crystal & system & theory & remark & base-10 logarithm of the per-site net rate in s⁻¹ at 150 °C, assuming no competing reactions & base-10 logarithm of the per-site net rate in s⁻¹ at 250 °C, assuming no competing reactions & base-10 logarithm of the per-site net rate in s⁻¹ at 350 °C, assuming no competing reactions \\
\hline
dried amorphous SiO2, with strained, exposed Si and 1.4 free OH per nm² & reaction O-H* + Ru(tmm)(CO)3 → O-Ru(CO)3(tmm·H)* (Ru(tmm)(CO)3 = tricarbonyl(trimethylenemethane)ruthenium) at a full inhibitor layer of aniline (bound by aniline → C6H6N* + H*; 1.4 per nm²), less one molecule per cell,, 1.45 nm² cell, gas at 10 Pa & transition-state theory on HSE06-D3(BJ)//r2SCAN+rVV10 & not checked against measurements; one patch of a glass that a learned potential made; the product can fall back, so it assumes a further step that takes 1 s; the slab has a lower form; with estimated vibrations & -6.5 & -6.3 & -7.4 \\
amorphous Si$_3$N$_4$ surface with 4.3 NH$_2$ nm⁻² and 4.3 NH nm⁻² & reaction RuO4 → RuO4* (in which the surface's Si-N bond parts) at a full inhibitor layer of trichloro(propyl)silane (bound by Si(nPr)Cl3 + H* → SiC3H7Cl2* + HCl; 2.6 per nm²), less one molecule per cell,, 1.16 nm² cell, gas at 10 Pa & transition-state theory on r2SCAN+rVV10 & not checked against measurements; a structure isn't fully relaxed; from a constrained structure, not a true saddle; its edge-sharing tetrahedra may be unusually reactive; its electronic state is in doubt; one patch of a glass that a learned potential made; the final products' energy is unknown; the slab has a lower form; with estimated vibrations & -35.5 & -28.6 & -23.8 \\